DFT results

MnSnSe4 [C2/m] by rVV10 => formation energy -0.34 eV per atom
PbAl2ZrO6 [No. 146], neutral zirconium antisite on the lead site, 70 atoms per supercell by r²SCAN+rVV10 => total spin moment per cell 2 μ_B, largest atomic spin magnetic moment 0.515 μ_B